Simulation summary

adsorbed Si₂Cl₆ on the silicon-terminated (210) surface of HfSi (indexed with b < c < a) / rev-vdW-DF2 (remark: a pose with a barely broken bond is lower; some starts fell apart, so it may be short-lived) / ΔZPE_ads -0.02 eV / total net Bader charge summed over the adsorbate atoms -1.13 e / work function change upon adsorption at one adsorbate per 1.07 nm² 0.53 eV / highest adsorbate normal-mode frequency (harmonic approximation) 519 cm^-1
gaseous dichlorobis(cyclopentadienyl)titanium (TiCp2Cl2), C atom (bonded to H, 2 C and Ti; one of 10 alike), isolated molecular species / r²SCAN ΔSCF on r²SCAN+rVV10 geometries / C 1s binding energy (referenced to the vacuum level, calibrated to one measured line) 290.52 eV / C 1s CLS relative to C coordinated to 4 H in an isolated CH₄ molecule -0.32 eV / initial-state C 1s chemical shift referenced to C bonded to 4 H atoms in the free CH₄ molecule 1.42 eV / final-state effect on the C 1s core-electron binding energy shift from C bonded to 4 H in gaseous CH₄ -1.74 eV
interstitial H near the Si₄O₅N₂/Si(001) interface, interface 2, 0.4 Å deep in Si, 1 bonded Si neighbours when charged +1, 1 when charged -1 / HSE06 (remark: one site in one model; shallow levels aren't counted) / stable charge state q for EF = EV (Si) 1 e / equilibrium charge state at EF = EC in Si -1 e
isolated Fe atom on defective free-standing ML 1H-MoS₂ (one V_S, upper S sublayer), landing site when arriving from above / r²SCAN+rVV10 / QB(Fe) 0.49 e / Fe magnetic moment (Hirshfeld) 3.33 Bohr magnetons / M_tot 4 Bohr magnetons / shortest Fe-Mo distance 2.56 Å